Computed values

| compound | symmetry | case | method | specific surface energy [J m-2] |
|---|---|---|---|---|
| rhombohedral CoPd2Ni | R3m | (11-20) face, 5.3 Å slab | EAM (force field) | 1.83 |